Mn2IrO6 (space group C2/m); r2SCAN+U; density 7.12 g/cm³; energy above competing phases 40 meV/atom
BaBi2SnS6 (space group C2/c); DFT-r2SCAN; energy of formation -0.85 eV per atom
In2MoO6 (space group P2_1/c), no spin; DFT-r2SCAN; volume 14.1 Å³ per atom
CrRhSn2 (space group P-3m1); DFT-r2SCAN; energy of formation -0.16 eV per atom
Fe2ScSbS5 (space group C2/m); HSE06+D3; calculated least direct gap 2.02 eV; density 4.35 g/cm³
HfTi10MnB24 (space group Cmmm), (223) surface plane; DFT-r2SCAN; work function 4.44 eV
CoBO3 (space group R-3c); r2SCAN+U; energy of formation -1.88 eV per atom
CsBeVS3 (space group Pnma); DFT-r2SCAN; energy of formation -1.31 eV per atom
LiFeAlH6 (space group P31c); DFT-r2SCAN; energy of formation -0.23 eV per atom
barium disulfide (BaS2) (space group I4/mcm); HSEsol; energy of formation -1.60 eV per atom
MgHfMn2 (space group P1); DFT-r2SCAN (remark: the magnetic order is undecided); net moment 0.03 μB per atom
Co2GaF7 (space group C222_1); r2SCAN+U; volume 11.4 Å³ per atom
Mo2Mn3Si (space group P6_3/mmc), (10-10) surface plane; r2SCAN+rVV10; surface energy 2.72 J/m²
Ti2RhCu2Ge2Si2 (space group P4/nmm); DFT-r2SCAN; density 6.70 g/cm³; energy above competing phases 70 meV/atom; cohesive energy 4.88 eV/atom; states at Fermi level 0.39 per eV per atom
MgAgGa3Sb4 (space group P-43m); r2SCAN+rVV10; density 5.53 g/cm³; cohesive energy 2.90 eV/atom; states at Fermi level 0.065 per eV per atom
NiRh4Bi5 (space group Cmcm); r2SCAN+rVV10; energy of formation -0.11 eV per atom